DFT results

r2SCAN meta-GGA run on gallium dangling bond back-bonded to three nitrogen atoms near the interface of SiO₂ on polar GaN faces, 0.7 Å into the GaN from interface 1, the Ga face, (0001), of GaN against SiO2, total charge 0, reaction: among the atoms of Ga-H + HF, a step that breaks Ga-H and F-H and forms Ga-F, Ga-H and H-H (remark: one path at one site in one model; an end point may not be fully relaxed; the path dips below its end; not checked against measurements) finished: energy of the final state with respect to the neutral passivated site alone and a free HF molecule = -0.69 eV